When an O atom (in ClOV; bonded to V; accepting an H bond from O) of the adsorbed product of the step O-VOCl2* + H → O-VOCl* + HCl (earlier: VOCl3 binds at O-H and loses Cl as HCl) on α-cristobalite SiO₂(101) surface with 4.9 single silanol groups per nm² (coverage 0.61 per nm²) is calculated with PBEsol ΔSCF on r²SCAN+rVV10 geometries (remark: its lab check passed, but had no case like this; the product may have lower forms), the O 1s core-level binding energy (CLBE, from the surface's pre-adsorption vacuum level, aligned to one measured peak) is 536.88 eV and the O 1s chemical shift referenced to the substrate's own O 1s line is -1.06 eV. We ran PBEsol ΔSCF on r²SCAN+rVV10 geometries on a surface O atom (bonded to 2 Hf, and to C of the adsorbate; 0.8 Å below the adsorbate-free surface's top heavy atom) beside intact adsorbed C2H2 on hydroxylated m-HfO₂(1̄11) slab with 2.3 singly coordinated and 2.3 bridge-bonded OH groups per nm² of surface (coverage 0.76 per nm²) (remark: its lab check passed, but had no case like this; a bond of the surface opens) and found that its O 1s core-level binding energy (CLBE, from the surface's pre-adsorption vacuum level, aligned to one measured peak) is 536.81 eV and its O 1s chemical shift referenced to the substrate's own O 1s line is 1.46 eV. When a surface O atom (bonded to H and Al, and to Al of the adsorbate; donating an H bond to O; level with the adsorbate-free surface's top heavy atom) beside intact adsorbed AlMe3 on AlN(10-10), with one OH on each top Al and one H on each top N (coverage 1.08 per nm²) is calculated with HSE06 ΔSCF on r²SCAN+rVV10 geometries (remark: its lab check passed, but had no case like this; the surface is metastable, as it has a lower form), the O 1s core-level binding energy (CLBE, from the surface's pre-adsorption vacuum level, aligned to one measured peak) is 536.90 eV. When an O atom (in CH3O; bonded to C, and to Si of the surface) of reacted MeOH (split into CH3O (on Si) and H (on C)) on bare 4H-SiC(11-20) (coverage 0.93 per nm²) is calculated with PBEsol ΔSCF on r²SCAN+rVV10 geometries (remark: other products may be lower), the O 1s core-level binding energy (CLBE, from the surface's pre-adsorption vacuum level, aligned to one measured peak) is 536.77 eV. When a surface O atom (bonded to 2 Ti, and to Si of the adsorbate; 0.2 Å above the adsorbate-free surface's top heavy atom) beside reacted SiHCl3 (split into Cl2HSi (on O and Ti) and Cl (on Ti)) on pristine anatase TiO₂(101) (coverage 0.86 per nm²) is calculated with r²SCAN ΔSCF on r²SCAN+rVV10 geometries (remark: its lab check passed, but had no case like this; other products may be lower), the O 1s core-level binding energy (CLBE, from the surface's pre-adsorption vacuum level, aligned to one measured peak) is 536.86 eV, the O 1s chemical shift referenced to the substrate's own O 1s line is 1.28 eV, the initial-state O 1s chemical shift referenced to the substrate signal is 0.31 eV and the final-state component of the O 1s CLS (referenced to the substrate line) is 0.97 eV. When an O atom (bonded to C and Hf; O-C 1.40 Å, O-Hf 1.93 Å) of intact adsorbed Hf(OiPr)4 on non-crystalline Al₂O₃ carrying 7.2 OH per nm² of surface (coverage 0.45 per nm²) is calculated with r²SCAN ΔSCF on r²SCAN+rVV10 geometries (remark: its lab check passed, but had no case like this; one small patch, and a learned potential made the glass; the surface is metastable, as it has a lower form), the O 1s core-level binding energy (CLBE, from the surface's pre-adsorption vacuum level, aligned to one measured peak) is 535.88 eV, the O 1s chemical shift referenced to the substrate's own O 1s line is -0.15 eV, the initial-state O 1s chemical shift referenced to the substrate signal is -0.05 eV and the final-state component of the O 1s CLS (referenced to the substrate line) is -0.10 eV. We ran HSE06 ΔSCF on r²SCAN+rVV10 geometries on a surface O atom (bonded to 3 Zr, and to S of the adsorbate; 0.7 Å below the adsorbate-free surface's top heavy atom) beside reacted SOCl2 (split into OS (on O and Zr), HCl (with H from the slab, on Zr) and Cl (on Zr)) on (1̄11)-oriented monoclinic ZrO₂ after surface hydroxylation (4.5 × 10¹⁴ OH/cm² in bridging sites) (coverage 0.75 per nm²) (remark: its lab check passed, but had no case like this; other products may be lower) and found that its O 1s core-level binding energy (CLBE, from the surface's pre-adsorption vacuum level, aligned to one measured peak) is 536.72 eV and its O 1s chemical shift referenced to the substrate's own O 1s line is 2.09 eV. When an O atom (in CO2; bonded to C) of reacted CO2 (inserted into a surface Si-Si bond) on F-terminated Si(100)-(2×1) (one F per dimer atom) (coverage 0.85 per nm²) is calculated with r²SCAN ΔSCF on r²SCAN+rVV10 geometries (remark: other products may be lower; less sure, as electrons probably drifted into a level that the hole pulls down), the O 1s core-level binding energy (CLBE, from the surface's pre-adsorption vacuum level, aligned to one measured peak) is 537.24 eV.